DFT results

Au2MgZn (P4/mmm) / SOGGA / bulk modulus 118 GPa